Q: What does PBEsol give for the ordered GeS₀.₄Se₀.₄Te₀.₂ (112̄0) surface (#160) (slab thickness = 3.9 Å)?
A: The surface energy γ is 0.25 J m-2.

Q: What does r²SCAN give for a Sb atom occupying a Si lattice site (Sb_{Si}) in MnCu₂SiSe₄ (#121) (1 in every 4 substituted)?
A: The substitutional energy is 1.51 eV.

Task: estimate the HSE06 result for a neutral Pt self-interstitial (Ptᵢ) in PtIrBaO₆ (#149) (27-atom supercell, referenced to the pure elements) (remark: doubtful: it includes the strain energy of another functional's geometry).
Answer: E_form -1.13 eV

Task: estimate the PBEsol result for the (110) surface of MgScRhPd (F-43m) (11.2 Å film).
Answer: DOS within ~0.2 eV of EF 0.502 states/eV per atom

Task: estimate the HSE06 result for the Pd₆Ge₂S (101̄0) surface (#189) (slab thickness = 12.0 Å).
Answer: calculated bandgap energy 0.00 eV

Task: estimate the PBEsol+SOC result for perovskite AlTi₃C.
Answer: DOS within ~0.4 eV of EF 0.688 states/eV per atom

Task: estimate the PET-OMat-S (machine-learned potential) result for a neutral vacant Ba site (Va_{Ba}) in Ga₄InAu₃Ba₂ (#115) (30-atom supercell, referenced to the pure elements).
Answer: E_form 2.86 eV

Q: What does HSE06 give for Nb2VC2 (C2/m)?
A: The calculated bandgap energy is 0.00 eV.

Task: estimate the PBEsol result for InAuMg (#216).
Answer: frequency of the lowest Γ-point optical mode (negative values denote imaginary frequencies) 128.6 cm-1

Q: What does PBEsol give for CdZn5Se4TeS (P3)?
A: The hole effective mass mh* harmonically averaged over directions is 0.269 m_0, the G_Hill is 25.40 GPa, the Hill-averaged Young's modulus is 67.03 GPa, the largest normal-mode wavenumber at the simulation cell's Brillouin-zone center is 295.7 cm-1, the energy relative to the composition-weighted average of CdZn₅Se₄Te₂ and CdZn₅Se₄S₂ in their P31m forms is -2.327 meV atom⁻¹ and the Voigt-Reuss-Hill Poisson ratio ν_VRH is 0.319.

Q: What does r²SCAN give for the (010) surface of Cu2NiO3 (Pmmn) (18.7 Å film) (remark: not the ground state; doubtful: it includes the strain energy of another functional's geometry)?
A: The surface energy γ is 1.26 J m-2.

Q: What does SOGGA give for the Cu₃YMg₃ (0001) surface (#176) (slab thickness = 8.7 Å)?
A: The work function is 3.66 eV.

Q: What does LDA give for the (010) surface of ZrTiMo2C4 (C2/m) (4.6 Å film) (remark: doubtful: it includes the strain energy of another functional's geometry)?
A: The surface energy γ is 3.37 J m-2.

Task: estimate the PET-MAD-S 1.6 (machine-learned potential) result for Mg2HgZn2Se5 (I-4m2).
Answer: G_Hill 20.54 GPa, Hill-averaged Young's modulus 54.48 GPa, single-crystal elastic constant C11 85.05 GPa, single-crystal elastic constant C12 26.12 GPa, single-crystal elastic constant C13 43.97 GPa and single-crystal elastic constant C33 71.51 GPa

Task: estimate the HSE06 result for Cl substituting for P in Nb4InC2P (P-6m2) (1 in 4).
Answer: substitutional energy 1.79 eV

Task: estimate the SOGGA result for the NiLu (010) surface (#62) (slab thickness = 8.0 Å).
Answer: DOS within ~0.2 eV of EF 0.725 states/eV per atom

Q: What does PBEsol give for a neutral H interstitial defect (Hᵢ) in GaIn₆ (#12) (supercell of 28 atoms)?
A: The maximum change in position of a host atom is 0.364 Å.

Task: estimate the LDA result for neutral antisite Zn on the Sn sublattice (Zn_{Sn}) (4-fold site) in Sn₂Zn₂Ca (#129) (supercell of 30 atoms).
Answer: DOS within ~0.4 eV of EF 0.251 states/eV per atom

Q: What does PET-OMat-S (machine-learned potential) give for LaY3Co2In2 (Cm)?
A: The atomic volume is 24.8 Å³/atom.

Q: What does SCAN+rVV10 give for the InTi₄SbN₂ (112̄0) surface (#187) (slab thickness = 7.9 Å)?
A: The work function is 3.81 eV.

Q: What does r²SCAN give for the CuPtZr₄ (110) surface (#123) (slab thickness = 4.6 Å)?
A: The average nearest-neighbor distance ⟨dNN⟩ is 2.650 Å, the film thickness t from the outermost nuclear positions is 2.284 Å and the shortest interatomic contact is 2.616 Å.

Task: estimate the r2SCAN+D3(BJ)-ATM result for TiHf₂N₂ (#12).
Answer: DOS within ~0.4 eV of EF 0.402 states/eV per atom

Q: What does LDA give for an In atom occupying an Al lattice site (In_{Al}) (next to 10 Al and 3 Co) in Al₅Co₂ (#194) (1 in every 20 substituted) (remark: doubtful: it includes the strain energy of another functional's geometry)?
A: The substitutional energy is 0.88 eV.

Task: estimate the r²SCAN result for CoCu2 (P-6m2).
Answer: net magnetic moment μ 0.60 Bohr magnetons per atom

Task: estimate the PBEsol result for a neutral Mo interstitial in K2Mo3As3 (P-6m2) (32-atom cell, from the pure elements).
Answer: E_form 2.55 eV

Task: estimate the PBEsol result for neutral antisite Rh on the Sb sublattice (Rh_{Sb}) (5-fold site) in Rh₄YLa₂Sb₃ (#115) (30-atom supercell, referenced to the pure elements).
Answer: E_form 1.98 eV

Q: What does vdW-DF3-opt2 give for Cu₂BaSi (#59)?
A: The E_form is -0.27 eV per atom.

Q: What does PBEsol give for the (110) surface of TlInF3 (C2/m) (16.7 Å film)?
A: The ionization potential is 5.83 eV.

Task: estimate the HSE12 result for Bi₂Rh₃S₂ (#199).
Answer: DOS within ~0.4 eV of EF 0.370 states/eV per atom

Task: estimate the r²SCAN result for a neutral Ge self-interstitial (Geᵢ) in Ge₂Si₅ (#119) (supercell of 70 atoms).
Answer: calculated largest energy gap near the Fermi level 0.611 eV and calculated HOMO-LUMO gap 0.000 eV

Task: estimate the r²SCAN result for ordered In₀.₄Al₀.₆P₀.₆Sb₀.₄ (#160).
Answer: atomic volume 26.0 Å³/atom

Q: What does r²SCAN give for neutral antisite Al on the Mg sublattice (Al_{Mg}) in a sheet of Al₂Mg₂S₂Se₃ (supercell of 36 atoms)?
A: The calculated largest energy gap near the Fermi level is 1.917 eV and the calculated HOMO-LUMO gap is 0.000 eV.